Computed values

| Crystal | Symmetry | Functional | Remark | ΔE_mix vs. P-31m InGeTe₃ and P-31m GaGeTe₃ [meV atom⁻¹] |
|---|---|---|---|---|
| ordered In₀.₅Ga₀.₅GeTe₃ | P312 | HISS | doubtful: it includes the strain energy of another functional's geometry | 1.937 |